DFT results

| Formula | System | Theory | Remark | Transition level above valence band of amorphous Al2O3 (+1/-1) [eV] |
|---|---|---|---|---|
| V_O + F near the interface of a-Al₂O₃ on a-SiO₂ | 2.1 Å from interface 1 on the amorphous Al₂O₃ side | HSE06 | one site in one model; the glass itself may hold the carrier; includes a wider rearrangement of the stack; this method missed its lab check | 4.61 |